First-principles data

δ′-Ti₂N, molybdenum on the titanium site, 1 in 20
functional: DFT-LDA
remark: doubtful: it includes the strain energy of another functional's geometry
substitution energy: 1.3 eV

CoRu₁₀Mo (space group R3̄, no. 148), iridium on the cobalt site, 1 in 4
functional: vdW-DF-cx
density of states within about 0.4 eV of the Fermi level: 1.105 states/eV per atom